Computed values

An O atom (bonded to 1 In and 2 Ga; 2.74 Å from the defect) at an O vacancy holding two H (charge 0; as two H on metals; the missing O was bonded to 1 In and 2 Ga; nearest metals Ga at 1.8 Å, In at 2.2 Å, Ga at 2.4 Å, Ga at 3.4 Å and Ga at 3.8 Å) in amorphous In-Ga-Zn oxide (In:Ga:Zn = 2:3:1) was studied in HSE06 on r²SCAN geometries (remark: such values missed their lab check; a learned potential made the glass; the sign means little, as η is near 1), where its oxygen-17 quadrupolar coupling C_Q equals 4.61 MHz. A Zn atom (bonded to 4 O; 3.57 Å from the defect) at an O vacancy with one H 2.6 Å away (charge -1; as H on metal; the missing O was bonded to 1 In, 1 Ga and 1 Zn; the metals nearest to the vacant site are In at 1.5 Å, Ga at 1.6 Å, Ga at 2.6 Å, Ga at 3.5 Å and Ga at 3.6 Å) in a-InGaZnO4 was studied in LAK on r²SCAN geometries (remark: such values missed their lab check; a learned potential made the glass; the structure isn't a minimum in HSE06; metals trap two of the electrons, and in HSE06 such forms are almost never as stable as charge +1), where its ⁶⁷Zn quadrupole coupling C_Q (eQV_zz/h) equals 22.5 MHz. Within r²SCAN on HSE06 geometries, H_i-H_i in rutile titania (P42/mnm, #136) (charge 0, spin 1, about C1 symmetry, nucleus: Ti with 6 O at 1.99 to 2.04 Å, 7.49 Å from the atom with the most spin) is found to have a net unpaired spin inside the atomic Voronoi polyhedron of 0.483 electrons. Within hybrid DFT (HSE06), the point defect Cr_Sn in tetragonal rutile stannic oxide (charge +1, spin 1/2, about D2h symmetry, nucleus: O with 3 Sn at 2.04 to 2.09 Å, 3.79 Å from the atom with the most spin, mean of 4 alike) (remark: the ground state is unsure) is found to have a ¹⁷O A_iso of -3.27 MHz, an anisotropic ¹⁷O hyperfine coupling constant b (A∥ = a + 2b) of -0.78 MHz, a ¹⁷O quadrupolar coupling constant CQ of 6.71 MHz, a quadrupolar asymmetry parameter ηQ of 0.17, a net unpaired spin inside the atomic Voronoi polyhedron of 0.002 electrons and a p-projected spin magnetization within the atom's PAW sphere of 0.001 electrons. Within rev-vdW-DF2, the reaction MoCl5* → MoCl4* + Cl* on Si-terminated tetragonal MoSi2(112) precovered with 5.6 I per nm² (1.24 nm² cell) (remark: this method missed its lab check on clean surfaces' barriers; the surface itself rearranges; the layer rearranges into a higher form than its reference, and a lower one may exist; the search may have missed a lower arrangement of the layer; it binds differently on the clean surface) is found to have a transition-state destabilization relative to the clean surface, both energies referenced to the gas (positive = less stable) of 2.62 eV. Within DFT (r2SCAN), H_i-F_O in tetragonal stannous oxide (charge +2, C1 symmetry, local vibrational mode: the 2nd highest of 3, a bend or wag of H across its bond to O) is found to have a ν_harm of 994 cm-1, a harmonic vibrational frequency (72-site supercell, single k-point) of 1014 cm-1 and a harmonic vibrational frequency of the deuterated defect (H → D) of 711 cm-1. Within B3LYP-D4/C-PCM, the aqueous cleavage of the Si-C bond of SiF3-CH2OH (a cluster model of a low-k film, as made or after a plasma) by HF (3 further explicit waters, etchant at 1 mol/L, associative path) (remark: this method missed its lab check) is found to have a free energy difference at 25 °C between the two points that fix the ωB97M-V barrier (upper minus lower) of 139.9 kJ mol⁻¹. Within rev-vdW-DF2, the band of the antisymmetric C-H stretch of CH3 bonded to N (the higher in wavenumber of 2 such; one mode per cell) at the reacting site after the step SiMe3(NMe2) → SiMe3* + NMe2* on bare h-La2O3(0001) (1.2 nm² per periodic cell) (remark: such values missed their lab check in r2SCAN+rVV10; the product may have lower forms) is found to have a ν̃_harm of 2938 cm-1. the gas-phase protolysis Ni(CH2CHCH2)Cp + HBr → Ni(CH2CHCH2)Br + CpH was studied in PW6B95-D3(BJ)//ωB97X-D3(BJ) (remark: the same calculation in ωB97M-V missed its lab check on activation energies), where its enthalpy of activation at 298 K (singlet pathway, from separated reactants) equals 42.5 kJ mol⁻¹. Within PBEsol on HSE06 geometries, F_O-Ca_Ga in beta-gallium(III) oxide (charge +1, spin 1/2, on the O site with 3 Ga at a mean 1.91 Å and the Ga site with 6 O at a mean 2.00 Å, about C1 symmetry, nucleus: Ga with 6 O at 1.93 to 2.07 Å, 2.07 Å from the atom with the most spin) is found to have a ⁶⁹Ga quadrupole coupling constant of 10.1 MHz and a net unpaired spin inside the atomic Voronoi polyhedron of -0.004 electrons. The point defect Be_Si in diamond cubic silicon (charge -1, spin 1/2, about Cs symmetry, nucleus: Si with 4 Si at 2.36 to 2.37 Å, 3.91 Å from the atom with the most spin, mean of 2 alike) was studied in hybrid DFT (HSE06) (remark: probably depends on the cell's size; the isotropic part lacks core polarization), where its eigenvalue of A(²⁹Si) closest to zero equals -3.11 MHz, its ²⁹Si A-tensor principal component of second-largest magnitude equals -3.37 MHz and its largest-magnitude principal value of the ²⁹Si hyperfine tensor equals -16.3 MHz. Within r²SCAN+rVV10, monoclinic (P21/c) Hf0.5Zr0.5O2 with Sr on 6.25% of the cation sites and W on 6.25% of the cation sites (stress-free, one quasi-random Hf14Zr14Sr2W2O64 cell) (remark: not checked against measurements) is found to have a BH of 150 GPa and a shear modulus (Voigt–Reuss–Hill average) of 85 GPa. A Mo atom (in Cl2MoO; bonded to O and 2 Cl, and to 4 Cu of the surface) of the adsorbed product of the step MoO2Cl2 → MoOCl2* + O* on clean Cu(111) (adsorption density 1.14 nm⁻²) was studied in r²SCAN on r²SCAN+rVV10 geometries (remark: not fully relaxed in its magnetic state; the product may have lower forms), where its Bader effective charge of molybdenum in the ground state equals 1.64 e, its Bader atomic charge q(Mo) in the core-hole final state, hole charge counted equals 1.23 e and its Bader electrons gained by the adsorbate upon core-hole creation (overestimates the charge transfer) equals 1.20. The reaction HBr(g) → HBr(surface, split or whole) on SrO-ended tetragonal SrTiO3(001) after HBr adsorption at 7.4 per nm² on the bare surface (1.21 nm² slab cell) was studied in RPBE//r²SCAN+rVV10 (remark: not checked against measurements; a rebuilt layer, which a real surface needn't reach), where its average ΔE of reaction over the coverage range from zero to the present coverage equals -1.58 eV and its average reaction energy from 5.0 per nm² to this coverage equals -1.21 eV. Within DFT (r2SCAN), W migration by the interstitial mechanism in Mo3Si (Pm-3n) is found to have a Bader charge of W in the lowest-energy configuration of -0.14 e, a magnetic moment of the tungsten atom in the minimum-energy configuration of 0 μB, a defect relaxation volume in the ground state of 26.6 Å3, a minimum W-Si distance in the ground state of 2.47 Å and a minimum W-Mo distance in the ground state of 2.70 Å. Within hybrid DFT (HSE06), a Si vacancy near the interface of Al2O3 on 4H-SiC(0001) (0.8 Å into the 4H-SiC from interface 1, the Si face, (0001), of 4H-SiC against Al2O3, at a site bonded to 3 C + 1 O, Fermi level at the VBM of 4H-SiC, against Si) (remark: one site in one model; the defect moves or rebonds away from this site; a broken-symmetry spin state; not checked against measurements) is found to have a ΔEf, charge state 0 of 8.16 eV. Within HSE06 ΔSCF on r²SCAN+rVV10 geometries, a C atom (in C5H5Mg; bonded to H, 2 C and Mg; one of 3 alike) of the adsorbed product of the step N-H* + MgCp2 → N-Mg(C5H5)* + CpH on (NH2 + H)/AlN(10-10) (one Al-NH2 bond per top Al, one N-H bond per top N) (adsorption density 1.08 nm⁻²) (remark: not checked against measurements; the product may have lower forms) is found to have a C 1s binding energy minus that of C bonded to H, 2 C and Mg in gaseous MgCp2 of -1.44 eV. Within r²SCAN on r²SCAN+rVV10 geometries, a surface Al atom (bonded to 11 Al, and to Zn of the adsorbate; 2.3 Å below the adsorbate-free surface's top heavy atom; one of 2 alike) beside the adsorbed product of the step ZnEt* → Zn* + Et* (earlier: ZnEt2 dissociates at its bond to Et) on clean Al(111) (adsorption density 0.91 nm⁻²) (remark: the product may have lower forms) is found to have a Bader effective charge of aluminum in the ground state of 0.10 e and a Bader atomic charge q(Al) in the core-hole final state, hole charge counted of -1.56 e. The reaction Ge-Se + HF → Ge-F + H-Se of one molecule with one Ge-Se bond in GeSe (amorphous) (average of 3 typical bonds) was studied in rev-vdW-DF2 on r²SCAN+rVV10 geometries (remark: the same calculation in r2SCAN+rVV10 missed its lab check on reaction energies; a learned potential made the glass; many such bonds gave no path; at some sites the attacked bond doesn't fully break), where its energy of reaction from the separated gas molecule and glass, negative when energetically favored equals 0.59 eV. Within transition-state theory on RPBE//r²SCAN+rVV10, the etch step HF(g) → F (on 1 In) + H (on 1 As) (HF splitting its H-F bond, starting over In and As) on clean (110) facet of InAs (A_cell = 1.57 nm²) (remark: not checked against measurements) is found to have a log₁₀ of the barrier-crossing rate (s⁻¹ per free site) from the gas phase at 25 °C and 1 Torr of 1.0, a log₁₀ of the barrier-crossing rate (s⁻¹ per free site) from the gas phase at 250 °C and 1 Torr of 1.8, a log₁₀ of the barrier-crossing rate (s⁻¹ per free site) from the gas phase at 600 °C and 1 Torr of 2.4, a log₁₀[k(25 °C)/s⁻¹] for reaction from the adsorbed complex of 6.9 and a log₁₀[k(250 °C)/s⁻¹] for reaction from the adsorbed complex of 9.3. The band of the antisymmetric C-H stretch of CH3 bonded to N (the lower in wavenumber of 2 such; 9 modes per cell) at the reacting site after the step O-H* + Hf(NMe2)4 → O-Hf(NMe2)3* + HNMe2 on β-Si3N4(0001) surface terminated with 6.0 OH and 6.0 NH per nm² (1.5 nm² per periodic cell) was studied in rev-vdW-DF2 (remark: such values missed their lab check in r2SCAN+rVV10; the product may have lower forms), where its intensity-weighted average harmonic wavenumber equals 2927 cm-1. Within DFT (r2SCAN), Bi-substituted Si3Ge (P-4m2, 0.521% of Si atoms replaced, dopant density 1.9×10²⁰ cm⁻³) (ordered alloy, periodic neutral dopants, site beside 2 Si and 2 Ge, undoped r2SCAN lattice, site symmetry mm2, no SOC) (remark: the same calculation in HSE06 missed its lab check; another form is close in energy, and other methods may prefer it; the sampled k-points may miss some valleys) is found to have an EF − EV of 0.757 eV, an optical effective mass of electrons m*_opt of 0.471 m_0 and an unscreened plasma frequency of 0.743 eV. Within LAK on r²SCAN geometries, a Ga atom (bonded to 5 O; 3.49 Å from the defect) at an O vacancy holding two H (charge +2; as one H on metal and a hydroxyl; the missing O was bonded to 2 Ga and 1 Zn; nearest metals Ga at 1.5 Å, Zn at 2.4 Å, Ga at 2.5 Å, Zn at 3.1 Å and Zn at 3.3 Å) in amorphous gallium-zinc oxide (1:1 Ga:Zn) (remark: such values missed their lab check; a learned potential made the glass) is found to have a ⁷¹Ga quadrupole coupling constant (C_Q) of 8.1 MHz. An ordered monolayer of the phosphonic acid C11H25O4P (R-PO(OH)2 → RPO3H* + ½ H2, R = 11-hydroxyundecyl) on clean Pt(111) (5 molecules/nm², 1 per cell) was studied in BEEF-vdW on rev-vdW-DF2 geometries (remark: not checked against measurements), where its φ (uncoated substrate) equals 5.92 eV. Within HSE06-D3(BJ)//r²SCAN+rVV10, the etch step NF3(g) → 2 F (each on 1 Zr) + F (on 2 Zr) + N (on 1 O), which forms NO, with the surface's Zr-O and Zr-O parted, where the NO is held as a cation (NF3 breaking its N-F bond) on bare monoclinic ZrO2(-111) (1.33 nm² cell) (remark: not checked against measurements) is found to have an initial-state adsorption energy E_ads (negative values indicate binding) of -0.38 eV and a ΔE from the separated reactants to the product of -5.11 eV. Within r²SCAN+rVV10//rev-vdW-DF2, Rh(C2H4)2(acetylacetonate) adsorbed on the Rh(111) surface pre-covered by 10.2 H atoms per nm² (1.57 nm² cell, acac: acetylacetonate) (remark: the same calculation in rev-vdW-DF2 missed its lab check on clean surfaces; the slab's lower magnetic state isn't used) is found to have an adsorption energy ΔE_ads (exothermic negative) of -2.75 eV. the vapor-phase conversion of WOCl4 and In(CH3)3 into WO(CH3)Cl3 and In(CH3)2Cl by exchange of ligands was studied in ωB97M-V//ωB97X-D3(BJ), where its Eckart tunnelling factor κ at 100 °C for the highest TS equals 1, its Eckart tunnelling factor κ at 200 °C for the highest TS equals 1, its Eckart tunnelling factor κ at 300 °C for the highest TS equals 1 and its Eckart tunnelling factor κ at 400 °C for the highest TS equals 1. tetragonal (P42/nmc) Hf0.5Zr0.5O2 with La on 6.25% of the cation sites and H on 3.12% of the anion sites (stress-free, one quasi-random Hf15Zr15La2O62H2 cell) was studied in r²SCAN+rVV10 (remark: not checked against measurements), where its BH equals 107 GPa and its shear modulus (Voigt–Reuss–Hill average) equals 45 GPa. The band of the bend of CH bonded to two C and Ru (mixed with the bend of CH bonded to two C and Ir; the 3rd highest in wavenumber of 6 such; 3 modes per cell) at the reacting site after the step RuCp2 → Ru(C5H5)* + C5H5* on iridium(111) carrying a quarter monolayer of oxygen in fcc hollows, (2×2) (1.0 nm² per periodic cell) was studied in r²SCAN+rVV10 (remark: the product may have lower forms), where its contrib. of named motion to band equals 53 %. a metal-ferroelectric-metal stack of (111)-oriented Pca2_1 Hf0.5Zr0.5O2 and Pt(111) electrodes at zero bias (6 cation planes thick, ordered alloy, fcc Pt strained to fit the film, abrupt single-domain model, polarization counted from cubic fluorite, with 1/2 N added for each outermost cation at its top interface, polarized toward the top interface) was studied in PBEsol with a finer k-mesh on r²SCAN+rVV10 geometries (remark: not checked against measurements; an electrode reconstructed; an electrode reconstructed in the reference capacitor; includes any change in the interface's reconstruction), where its formation energy with respect to the stoichiometric interface and N2 at 0 K, without corrections equals 0.84 eV per N added. The band of the O-H stretch of weakly hydrogen-bonded OH bonded to Si (the higher in wavenumber of 2 such; 2 modes per cell) at the reacting site after the step O-MoOCl3* + H → O-MoOCl2* + HCl (earlier: MoOCl4 binds at O-H and loses Cl as HCl) on α-cristobalite SiO2(101) with 4.9 single silanols per nm² (1.6 nm² cell) was studied in DFT (PBEsol) (remark: the product may have lower forms), where its mean internuclear distance r of the bonds taking part in the stretch equals 0.980 Å. a substrate-free Hf0.5Zr0.5O2 film with a thickness of 6 cation layers, cut parallel to the (111) plane of the polar Pca21 crystal (polar axis c, Hf and Zr in alternate planes, with 1 × (OH⁻ added on the positive face and H⁺ added on the negative face), doped with 1 La for Hf and 1 interstitial H per 45 Å² cell, dopants in the middle layers) was studied in PBEsol on r²SCAN+rVV10 geometries (remark: not checked against measurements), where its solution energy E_sol referenced to h-La2O3, H2O and m-HfO2 equals 0.326 eV per La.